{"compound": "CuF₆Sr", "space_group": "R3̄m", "method": "HSE06", "calculated minimum vertical gap between the valence and conduction bands [eV]": 0.87}
{"compound": "L21 FeGaNi₂", "method": "r²SCAN", "ε_2^inter(3 eV)": 10, "ε_2^inter(5 eV)": 6.8}
{"compound": "CaAu4In", "space_group": "Cmcm", "method": "r²SCAN", "DOS at the Fermi level [per eV per atom]": 0.31}
{"compound": "Mg₅MnSe₆", "space_group": "C2/m", "method": "r²SCAN", "∂E_g/∂p [meV/GPa]": 8.6, "calculated bandgap volume deformation potential α_V [eV]": -0.58, "calculated hydrostatic deformation potential of the lowest direct gap (dE/d ln V) [eV]": -0.59, "relative change in magnetic moment per unit volumetric strain, (dM/M)/(dV/V)": 0.04, "bulk modulus B [GPa]": 67.3}